Simulation summary

DFT-r2SCAN run on HgZnSeTe (R3m) (remark: doubtful: it includes the strain energy of another functional's geometry) finished: formation enthalpy = -0.45 eV atom⁻¹